{"compound": "Mg2Pb3S3Se2", "space_group": "R-3m", "system": "(11-20) surface, 6.0 Å film", "method": "DFT (PBEsol)", "surface energy γ [J m⁻²]": 0.61}
{"compound": "Pd4Au3In2 intermetallic", "space_group": "C2/m", "system": "(001) facet, 8.3 Å thick film", "method": "r2SCAN meta-GGA", "surface energy γ [J m⁻²]": 1.25}